Task: estimate the r2SCAN+rVV10 result for Co2/H-Si(110), with one H on every top Si atom (most stable structure found, including reactions with the surface) (remark: this method missed its lab check; it reacts with the surface, and a lower structure may well be missing; the reference is hcp Co, though this method puts fcc lower).
Answer: E/atom above the bulk metal 1.56 eV

Task: estimate the PBEsol result for adsorbed Al cluster of size n = 4 on an isolated MoS<sub>2</sub> monolayer with a 1/16 fraction of S vacancies in its top S plane (lowest total energy among the structures sampled, no cluster-surface reaction) (remark: the same calculation in r2SCAN+rVV10 missed its lab check).
Answer: E/atom above the bulk metal 0.69 eV and E<sub>b</sub>/n relative to isolated gas-phase atoms (positive = bound) 3.12 eV

Q: What does PBEsol give for Rh 3-atom cluster on α-cristobalite SiO<sub>2</sub>(101) with 4.9 F per square nanometre (lowest total energy among the structures sampled, no cluster-surface reaction) (remark: the same calculation in r2SCAN+rVV10 missed its lab check; rests on an intact structure that is metastable against reacting with the surface; the flat form isn't level)?
A: The E/atom above the bulk metal is 3.79 eV and the E<sub>b</sub>/n relative to isolated gas-phase atoms (positive = bound) is 2.89 eV.

Task: estimate the PBEsol result for an adsorbed rhodium cluster of 3 atoms on clean monoclinic HfO<sub>2</sub>(-111) (lowest total energy among the structures sampled, no cluster-surface reaction) (remark: the same calculation in r2SCAN+rVV10 missed its lab check).
Answer: E/atom above the bulk metal 2.55 eV and E<sub>b</sub>/n relative to isolated gas-phase atoms (positive = bound) 4.13 eV

Task: estimate the r2SCAN+rVV10 result for a cluster of 3 Co atoms on the clean Ti termination of TiN(111) (lowest total energy among the structures sampled, no cluster-surface reaction) (remark: this method missed its lab check; the slab's magnetism may be an artefact; its magnetic state differs between methods; the reference is hcp Co, though this method puts fcc lower).
Answer: E/atom above the bulk metal 0.44 eV